## GaAs [F$\bar{4}$3m], antiphase domain boundary on (110), after in-plane rigid-body translation from the ideal structure, 3% compressive strain normal to the plane, including work against the constant stress
HSE06 on r2SCAN geometries results
remark: not checked against measurements
fault energy: 517 mJ/m²

## CdTe [F$\bar{4}$3m], (111) nanotwin three interplanar spacings thick, both interfaces combined
DFT (r2SCAN) results
remark: not checked against measurements
fault energy: 9.2 mJ/m²
fault energy before relaxation: 9.4 mJ/m²

## ZnO [P6$_{3}$mc], I$_{1}$ stacking fault on (0001), ε$_{∥}$ = −2% (biaxial, in-plane, tension positive)
PBEsol on r2SCAN geometries results
remark: not checked against measurements
fault energy: 18.5 mJ/m²

## GaN [P6$_{3}$mc], I2-type BSF on (0001), n = 2×10²⁰ cm⁻³
DFT (r2SCAN) results
remark: not checked against measurements
fault energy: 48.3 mJ/m²

## InP [F$\bar{4}$3m], coherent (111) twin boundary, rotation twin, p = 10×10²⁰ cm⁻³
HSE06 on r2SCAN geometries results
remark: not checked against measurements; the cell has little or no gap
fault energy: 8.3 mJ/m²

## InAs [F-43m], intrinsic stacking fault on (111), in a short supercell
PBEsol on r2SCAN geometries results
remark: the same calculation in r2SCAN missed its lab check on alloys
fault energy: 30.9 mJ/m²

## SiC [F$\bar{4}$3m], antiphase domain boundary on (110), after in-plane rigid-body translation from the ideal structure, 3% compressive strain normal to the plane, including work against the constant stress
LDA on r2SCAN geometries results
remark: not checked against measurements
fault energy: 2205 mJ/m²

## InN [P63mc], inversion domain boundary of the type IDB* on (10-10), under 2% tensile biaxial strain in the plane
PBEsol on r2SCAN geometries results
remark: not checked against measurements
fault energy: 155 mJ/m²